First-principles data

We ran PBEsol ΔSCF on r2SCAN+rVV10 geometries on a surface Co atom (bonded to 9 Co, and to 2 C of the adsorbate; 0.2 Å above the adsorbate-free surface's top heavy atom) beside intact adsorbed Mo(C6H6)2 on uncovered (0001) face of cobalt (coverage = 1.19/nm2) (remark: its lab check passed, but had no case like this; partly dissociated, with a bond stretched by over 18%; its calibration, in a metal, may not carry over; about the mean of a spin-split line) and found that its Co 2p3/2 binding energy (referenced to the Fermi level, calibrated to one measured line) is 778.18 eV.